{"formula": "Sc3NiZn2", "sg": "P4/mmm", "case": "(101) surface, 12.3 Å film", "xc": "HSE06 hybrid DFT", "WF [eV]": 3.15}
{"formula": "(110)-oriented NiNb8 surface", "sg": "I4/mmm", "case": "slab thickness = 6.8 Å", "xc": "r2SCAN meta-GGA", "WF [eV]": 4.62}
{"formula": "BiSbSeTe2", "case": "Br substitutional on Te (BrTe) (next to 3 Bi) in a sheet, doped with 7.14% bromine", "xc": "r2SCAN meta-GGA", "remark": "doubtful", "WF [eV]": 4.00}
{"formula": "(001)-oriented InMg2Ba6 surface", "sg": "Fmmm", "case": "slab thickness = 9.1 Å", "xc": "r2SCAN+SOC", "WF [eV]": 2.56}
{"formula": "Fe2Co2PtNi", "sg": "P-3m1", "case": "(10-10) surface, 7.0 Å film", "xc": "r2SCAN meta-GGA", "remark": "doubtful: the cells may differ in a second way, such as a distortion that only some of them made, so their differences needn't come from the stated change", "WF [eV]": 4.59}
{"formula": "(11-20)-oriented Cu4Ag2Ni surface", "sg": "R3m", "case": "slab thickness = 5.3 Å", "xc": "WC", "WF [eV]": 4.25}
{"formula": "(10-11)-oriented PdCo surface", "sg": "R-3m", "case": "slab thickness = 9.1 Å", "xc": "r2SCAN meta-GGA", "WF [eV]": 4.73}
{"formula": "(010)-oriented Sc6Sb3AsSe2 surface", "sg": "C2/m", "case": "slab thickness = 17.7 Å", "xc": "vdW-DF-cx", "WF [eV]": 3.54}